Simulation summary

compound	space group	theory	remark	energy of mixing from Ge2Si5C and Sn2Si5C in the I-4 structure [meV/atom]
SnGeSi5C	I-4, tetragonal	LDA	doubtful: it includes the strain energy of another functional's geometry	-16.86